Computed values

Mg5Rh6Bi in Cmmm, no. 65, (0 1 0) surface plane, 13.2 Å thick by DFT-r2SCAN => density of states within about 0.2 eV of the Fermi level 0.419 states/eV per atom